With HSE06, we obtain for CsLa(SeO3)I2 [P21/m] a V/N of 33.0 Å^3/atom. With r2SCAN+rVV10, we obtain for the (010) surface of CuCdBS3 [Cc] a γ_surf of 0.48 J/m^2. Calculations on HfO2 [I4_1/amd] (temperature: 300, grain: 20) with Boltzmann equation in PET-MAD, on a structure that the potential relaxed and DFT didn't yield an average lattice thermal conductivity at room temperature from the Boltzmann transport equation with a machine-learned potential of 13.44 W m-1 K-1, a phonon thermal conductivity in the direction of highest conductivity at room temperature from Boltzmann transport calculations with an ML potential of 16.22 W m-1 K-1, a lattice thermal conductivity along the least conductive direction at room temperature (BTE, machine-learned potential) of 7.87 W m-1 K-1, a ratio of largest to smallest principal lattice thermal conductivity at room temperature from the phonon Boltzmann equation with a machine-learnt potential of 2.06, an isotropic average of κl at room temperature in the absence of isotopic disorder (MLFF-based Boltzmann transport calculation) of 13.48 W m-1 K-1 and an average fractional linewidth Γ/ω at room temperature from the phonon BTE with an ML potential of 1.70 %. Experiment gives HfO2 (phase not stated) a thermal conductivity of 1.14 W/(m K) (298 to 698 K). Calculations on NaNbSiO5 [Pnma] with r2SCAN yield a G of 62 GPa and an E of 156 GPa. With r2SCAN+rVV10, we obtain for NdAsSe [Imm2] a formation energy of -1.71 eV/atom. With r2SCAN, we obtain for Ti4SiAs3 [P-6m2] a calculated energy band gap of 0.00 eV. Calculations on AgCuZnAlSe4 [I-4] with r2SCAN+rVV10 yield a K0 of 68 GPa. Calculations on MgV2N3 [P63/mcm] with r2SCAN yield a K0 of 265 GPa. With r2SCAN+rVV10, we obtain for the (0001) 2H-VTe2 surface a VBM depth below vacuum of 5.34 eV. With HSE06, we obtain for InGaTeSe [R3m] a calculated energy band gap of 1.36 eV. With PBEsol, we obtain for Sc2GaN [P6_3/mmc] a G of 79 GPa and an E of 194 GPa. With r2SCAN, we obtain for the (101) Ni8AlGe3 surface [Pm] (NM calculation) a γ_surf of 1.86 J/m^2.